At the RPBE on rescaled r²SCAN geometries level, the bound O–vacancy pair, with the vacancy on the C site, in tantalum carbide (TaC) (Fm$\bar{3}$m, cubic) (O next to 6 Ta) (remark: not checked against measurements) shows an interstitial O–vacancy binding energy without zero-point correction (positive = attractive) of 4.69 eV and a trapping energy of interstitial oxygen at the vacancy (positive if trapping is favourable, including r2SCAN zero-point energy) of 4.76 eV.